chalcopyrite silver aluminum telluride
functional: hybrid DFT (HSE06)
ρ: 5.262 g/cm3
mean NN distance: 2.674 angstrom
unit-cell parameter a: 6.379 angstrom
cell length c: 12.10 angstrom
mean separation ⟨d⟩ between silver and its 4 closest neighbors: 2.806 angstrom
experiment: a = 6.3, c = 11.84 Å (chalcopyrite, 298 K)

ordered Zn0.625Cd0.375S0.25Se0.5Te0.25 [Cm]
functional: hybrid DFT (HSE06)
ρ: 5.221 g/cm3
mean NN distance: 2.483 angstrom
unit-cell parameter a: 14.49 angstrom
lattice constant b: 8.343 angstrom
cell length c: 8.341 angstrom
conventional-cell β: 124.9 deg

Hf2N4Sn [Cmcm]
functional: hybrid DFT (HSE06)
ρ: 10.52 g/cm3
mean NN distance: 2.147 angstrom
unit-cell parameter a: 3.082 angstrom
lattice constant b: 10.22 angstrom
cell length c: 10.66 angstrom
mean separation ⟨d⟩ between tin and its 6 closest neighbors: 2.285 angstrom

Ga6N5P [R3]
functional: hybrid DFT (HSE06)
ρ: 5.678 g/cm3
mean NN distance: 1.989 angstrom
unit-cell parameter a: 5.711 angstrom
cell length c: 16.13 angstrom
mean separation ⟨d⟩ between gallium and its 3 closest neighbors: 1.978 angstrom

Cu4AuSn [C2]
functional: DFT (r2SCAN)
ρ: 11.07 g/cm3
mean NN distance: 2.629 angstrom
unit-cell parameter a: 8.069 angstrom
lattice constant b: 4.744 angstrom
cell length c: 5.255 angstrom
conventional-cell β: 121.8 deg

AsBi5Po6Se3 [Cm]
functional: r²SCAN+D3(BJ)
ρ: 8.674 g/cm3
mean NN distance: 2.983 angstrom
unit-cell parameter a: 7.491 angstrom
lattice constant b: 12.97 angstrom
cell length c: 10.59 angstrom
conventional-cell β: 103.7 deg

Ni3Sn [Pmmn]
functional: DFT (r2SCAN)
ρ: 9.733 g/cm3
mean NN distance: 2.533 angstrom
unit-cell parameter a: 4.229 angstrom
lattice constant b: 5.289 angstrom
cell length c: 4.496 angstrom
mean separation ⟨d⟩ between nickel and its 12 closest neighbors: 2.608 angstrom

Y3TiO6 [R3]
functional: DFT (PBEsol)
ρ: 5.200 g/cm3
mean NN distance: 2.106 angstrom
unit-cell parameter a: 5.600 angstrom
cell length c: 14.48 angstrom
mean separation ⟨d⟩ between titanium and its 6 closest neighbors: 2.064 angstrom
mean separation ⟨d⟩ between yttrium and its 6 closest neighbors: 2.274 angstrom

GaHf3O [Cmcm]
functional: DFT (r2SCAN)
ρ: 12.71 g/cm3
mean NN distance: 2.362 angstrom
unit-cell parameter a: 3.379 angstrom
cell length c: 8.603 angstrom
mean separation ⟨d⟩ between hafnium and its 2 closest neighbors: 2.285 angstrom

ordered SrPt4Sb0.5P5.5 [P1]
functional: DFT (r2SCAN)
ρ: 9.231 g/cm3
mean NN distance: 2.343 angstrom
unit-cell parameter a: 5.824 angstrom
lattice constant b: 5.836 angstrom
cell length c: 11.65 angstrom
mean separation ⟨d⟩ between antimony and its 4 closest neighbors: 2.524 angstrom

ordered LaCu2As1.5P0.5 [Amm2]
functional: DFT (r2SCAN)
ρ: 7.152 g/cm3
mean NN distance: 2.540 angstrom
unit-cell parameter a: 5.665 angstrom
lattice constant b: 5.659 angstrom
cell length c: 11.41 angstrom
mean separation ⟨d⟩ between phosphorus and its 4 closest neighbors: 2.330 angstrom

ordered Ba1.5Sr0.5Bi2O5 [Pmc2_1]
functional: DFT (r2SCAN)
ρ: 6.555 g/cm3
mean NN distance: 2.196 angstrom
unit-cell parameter a: 6.390 angstrom
lattice constant b: 8.017 angstrom
cell length c: 14.79 angstrom
mean separation ⟨d⟩ between strontium and its 6 closest neighbors: 2.577 angstrom

MgPb7S8 [C2/m]
functional: DFT (r2SCAN)
ρ: 7.010 g/cm3
mean NN distance: 2.813 angstrom
unit-cell parameter a: 27.20 angstrom
lattice constant b: 4.154 angstrom
cell length c: 7.283 angstrom
conventional-cell β: 94.64 deg

CeY3Ag8In4 [Pm-3m]
functional: DFT (PBEsol)
ρ: 8.717 g/cm3
mean NN distance: 2.970 angstrom
unit-cell parameter a: 6.906 angstrom
mean separation ⟨d⟩ between cerium and its 8 closest neighbors: 3.031 angstrom
mean separation ⟨d⟩ between yttrium and its 8 closest neighbors: 2.977 angstrom

PdPt3Se8 [R-3]
functional: DFT (PBEsol)
ρ: 9.519 g/cm3
mean NN distance: 2.530 angstrom
unit-cell parameter a: 8.704 angstrom
cell length c: 10.55 angstrom
mean separation ⟨d⟩ between palladium and its 6 closest neighbors: 2.550 angstrom
mean separation ⟨d⟩ between platinum and its 6 closest neighbors: 2.530 angstrom

LaCuAg3Si2 [Pm]
functional: DFT (r2SCAN)
ρ: 7.567 g/cm3
mean NN distance: 2.592 angstrom
mean separation ⟨d⟩ between silver and its 2 closest neighbors: 2.565 angstrom
mean separation ⟨d⟩ between copper and its 2 closest neighbors: 2.431 angstrom

Au4CdSb3 [Cmmm]
functional: DFT (r2SCAN)
ρ: 11.49 g/cm3
mean NN distance: 2.834 angstrom
mean separation ⟨d⟩ between cadmium and its 6 closest neighbors: 2.841 angstrom

GeMg3Si [Pmc2_1]
functional: DFT (r2SCAN)
ρ: 2.980 g/cm3
mean NN distance: 2.635 angstrom
unit-cell parameter a: 4.065 angstrom
lattice constant b: 6.904 angstrom
cell length c: 6.897 angstrom
mean nearest-neighbor distance dNN(Si): 2.404 angstrom

I8Pd4Se3Te [Cm]
functional: r²SCAN+D3(BJ)
ρ: 6.449 g/cm3
mean NN distance: 2.686 angstrom
unit-cell parameter a: 13.71 angstrom
lattice constant b: 7.787 angstrom
cell length c: 9.298 angstrom
conventional-cell β: 110.5 deg

O6PbSn2Sr [I-42m]
functional: hybrid DFT (HSE06)
ρ: 7.821 g/cm3
mean NN distance: 2.166 angstrom
unit-cell parameter a: 5.690 angstrom
cell length c: 8.238 angstrom
mean separation ⟨d⟩ between strontium and its 8 closest neighbors: 2.723 angstrom
mean separation ⟨d⟩ between lead and its 8 closest neighbors: 2.736 angstrom

ScPdSn [P-62m]
functional: DFT (r2SCAN)
ρ: 7.663 g/cm3
mean NN distance: 2.802 angstrom
unit-cell parameter a: 7.497 angstrom
cell length c: 3.607 angstrom
mean separation ⟨d⟩ between palladium and its 9 closest neighbors: 2.847 angstrom
experiment: a = 7.471, c = 3.62 Å (Fe2P type)

GeI4La4Pb [C2/m]
functional: HSE06+D3
ρ: 5.631 g/cm3
mean NN distance: 3.194 angstrom
unit-cell parameter a: 22.12 angstrom
lattice constant b: 4.563 angstrom
cell length c: 7.900 angstrom
conventional-cell β: 96.60 deg

CoCu6Ni3 [C2]
functional: DFT (r2SCAN)
ρ: 9.218 g/cm3
mean NN distance: 2.467 angstrom
unit-cell parameter a: 4.331 angstrom
lattice constant b: 12.58 angstrom
cell length c: 4.330 angstrom
conventional-cell β: 109.7 deg

Th2CuAgAs2O2 [P-4m2]
functional: DFT (r2SCAN)
ρ: 9.688 g/cm3
mean NN distance: 2.514 angstrom
mean separation ⟨d⟩ between copper and its 4 closest neighbors: 2.618 angstrom
mean separation ⟨d⟩ between silver and its 4 closest neighbors: 2.618 angstrom

Fe2Sc4Si3Ge [Cm]
functional: DFT (r2SCAN)
ρ: 4.616 g/cm3
mean NN distance: 2.496 angstrom
unit-cell parameter a: 6.346 angstrom
lattice constant b: 8.289 angstrom
cell length c: 6.346 angstrom
conventional-cell β: 104.9 deg

CdO7PbTa2 [Imma]
functional: hybrid DFT (HSE06)
ρ: 8.954 g/cm3
mean NN distance: 2.051 angstrom
unit-cell parameter a: 7.414 angstrom
lattice constant b: 7.497 angstrom
cell length c: 10.59 angstrom
mean separation ⟨d⟩ between lead and its 2 closest neighbors: 2.459 angstrom

O15SbSr5Ta3 [P3m1]
functional: hybrid DFT (HSE06)
ρ: 6.943 g/cm3
mean NN distance: 2.051 angstrom
unit-cell parameter a: 5.661 angstrom
cell length c: 11.57 angstrom
mean separation ⟨d⟩ between tantalum and its 3 closest neighbors: 1.910 angstrom
mean separation ⟨d⟩ between antimony and its 3 closest neighbors: 1.895 angstrom

Co2PdPt [P-1]
functional: DFT (PBEsol)
ρ: 13.59 g/cm3
mean NN distance: 2.460 angstrom
unit-cell parameter a: 4.798 angstrom
lattice constant b: 4.798 angstrom
cell length c: 5.018 angstrom
mean separation ⟨d⟩ between platinum and its 13 closest neighbors: 2.689 angstrom

PbSeSn3Te3 [Amm2]
functional: DFT (PBEsol)
ρ: 6.996 g/cm3
mean NN distance: 3.071 angstrom
unit-cell parameter a: 4.410 angstrom
lattice constant b: 12.50 angstrom
cell length c: 8.826 angstrom
mean separation ⟨d⟩ between tellurium and its 6 closest neighbors: 3.147 angstrom

ordered Mg0.25Cd0.75Te [Pm-3m]
functional: DFT (r2SCAN)
ρ: 6.509 g/cm3
mean NN distance: 3.030 angstrom
unit-cell parameter a: 6.059 angstrom
mean separation ⟨d⟩ between cadmium and its 6 closest neighbors: 3.030 angstrom
mean separation ⟨d⟩ between magnesium and its 6 closest neighbors: 3.030 angstrom

ordered Sc2Mg0.25Zn0.75Ga [Pm-3m]
functional: DFT (r2SCAN)
ρ: 4.710 g/cm3
mean NN distance: 2.881 angstrom
unit-cell parameter a: 6.716 angstrom
mean separation ⟨d⟩ between zinc and its 8 closest neighbors: 2.890 angstrom
mean separation ⟨d⟩ between magnesium and its 8 closest neighbors: 2.962 angstrom

Fe4PdPt2 [Cm]
functional: DFT (PBEsol)
ρ: 13.05 g/cm3
mean NN distance: 2.563 angstrom
unit-cell parameter a: 8.904 angstrom
lattice constant b: 2.683 angstrom
cell length c: 7.675 angstrom
conventional-cell β: 92.59 deg